First-principles data

MoPt2 (Immm, no. 71) was studied in hybrid DFT (HSE06), where its electronic DOS in a window of about ±0.2 eV centered on the Fermi energy equals 0.485 states/eV per atom and its average Fermi velocity equals 6.500 10⁵ m/s.
PtRu (P4/mmm, no. 123) (sheared by +4.5% between the [100] and [001] axes) was studied in rSCAN, where its electronic DOS in a window of about ±0.2 eV centered on the Fermi energy equals 1.361 states/eV per atom and its average Fermi velocity equals 4.943 10⁵ m/s.
Within DFT (r2SCAN), CV2Zr (Cmcm, no. 63) is found to have an electronic DOS in a window of about ±0.2 eV centered on the Fermi energy of 0.689 states/eV per atom.
Within DFT (r2SCAN), As2CoLaRu (I-4m2, no. 119) (constrained to the SrRuCoAs2 lattice) is found to have an electronic DOS in a window of about ±0.2 eV centered on the Fermi energy of 0.479 states/eV per atom, an unscreened plasma energy averaged over polarisation directions of 3.567 eV, a ħω_p,ab of 3.311 eV, a Drude plasma frequency for light polarized along c of 4.029 eV, a product of resistivity and electron mean free path, averaged over directions of 18.30 10⁻¹⁶ Ω m² and a product of resistivity and electron mean free path in the ab plane of 22.49 10⁻¹⁶ Ω m².
Au2GaSnSr (I-4m2, no. 119) was studied in hybrid DFT (HSE06), where its electronic DOS in a window of about ±0.2 eV centered on the Fermi energy equals 0.373 states/eV per atom.
Within DFT (LDA), RhTa5 (P4/mmm, no. 123) is found to have an electronic DOS in a window of about ±0.2 eV centered on the Fermi energy of 0.763 states/eV per atom.
Within DFT (r2SCAN), Ba2HgIn (Fm-3m, no. 225) is found to have an electronic DOS in a window of about ±0.2 eV centered on the Fermi energy of 0.822 states/eV per atom and an average Fermi velocity of 4.529 10⁵ m/s.
AsGa2N (R3m, no. 160) (at 3 gigapascals) was studied in AM05, where its electronic DOS in a window of about ±0.2 eV centered on the Fermi energy equals 0.121 states/eV per atom.
CrP (I41md) (on the lattice of VP) was studied in PBEsol+SOC, where its electronic DOS in a window of about ±0.2 eV centered on the Fermi energy equals 0.911 states/eV per atom, its maximum local spin moment equals 0.490 Bohr magnetons and its largest orbital moment magnitude on any atom equals 0.001 Bohr magnetons.
GeMgO5Zn3 (Imm2, no. 44) (constrained to the MgCdZn3O5 lattice) was studied in DFT (PBEsol), where its electronic DOS in a window of about ±0.2 eV centered on the Fermi energy equals 0.069 states/eV per atom.
InTi2 (P6_3/mmc, no. 194) was studied in vdW-DF3-opt2, where its electronic DOS in a window of about ±0.2 eV centered on the Fermi energy equals 1.347 states/eV per atom.
Mo4W5 (I4/mmm, no. 139) was studied in DFT (PBEsol), where its electronic DOS in a window of about ±0.2 eV centered on the Fermi energy equals 0.515 states/eV per atom.
Within DFT (r2SCAN), FeIn2Zr6 (P-62m, no. 189) is found to have an electronic DOS in a window of about ±0.2 eV centered on the Fermi energy of 1.127 states/eV per atom.
AlAs3BiGa3 (R3m, no. 160) was studied in TASK, where its electronic DOS in a window of about ±0.2 eV centered on the Fermi energy equals 0.020 states/eV per atom.
Within BLYP, HO2PbV (P4/mmm, no. 123) (constrained to the BaVO2H lattice) is found to have an electronic DOS in a window of about ±0.2 eV centered on the Fermi energy of 0.527 states/eV per atom, a degree of spin polarisation around EF of 85.33 % and a maximum local spin moment of 1.780 Bohr magnetons.
Within HISS, Al2La2Sc (Cmmm, no. 65) is found to have an electronic DOS in a window of about ±0.2 eV centered on the Fermi energy of 0.517 states/eV per atom.
Ni4ZnZr (F-43m, no. 216) (at 2.5 gigapascals) was studied in hybrid DFT (HSE06), where its electronic DOS in a window of about ±0.2 eV centered on the Fermi energy equals 0.440 states/eV per atom.
Within DFT (PBEsol), Al4CuMg (C2/m, no. 12) (constrained to the MgAgAl4 lattice) is found to have an electronic DOS in a window of about ±0.2 eV centered on the Fermi energy of 0.390 states/eV per atom.
Within AM05, Hf2Ir6C (Fm-3m) is found to have an electronic DOS in a window of about ±0.2 eV centered on the Fermi energy of 0.418 states/eV per atom.
Within DFT (r2SCAN), Au4Ti (I4/m, no. 87) is found to have an electronic DOS in a window of about ±0.2 eV centered on the Fermi energy of 0.651 states/eV per atom.
AlIrNiTi (F-43m, no. 216) (at 8 gigapascals) was studied in hybrid DFT (HSE06), where its electronic DOS in a window of about ±0.2 eV centered on the Fermi energy equals 0.476 states/eV per atom and its average Fermi velocity equals 5.098 10⁵ m/s.
Mo2V3 (R-3m, no. 166) was studied in hybrid DFT (HSE06), where its electronic DOS in a window of about ±0.2 eV centered on the Fermi energy equals 0.555 states/eV per atom, its GH equals 85.39 GPa, its E_VRH equals 228.7 GPa, its C11 equals 355.0 GPa, its C12 equals 189.4 GPa and its C13 equals 189.8 GPa.
Within WC, IrPdCuAl (F-43m) (-0.5% uniaxial strain along [110]) is found to have an electronic DOS in a window of about ±0.2 eV centered on the Fermi energy of 0.377 states/eV per atom and an average Fermi velocity of 5.384 10⁵ m/s.
Within DFT (LDA), FeCr2S4 (C2/m) (at 6 GPa) is found to have an electronic DOS in a window of about ±0.2 eV centered on the Fermi energy of 0.574 states/eV per atom.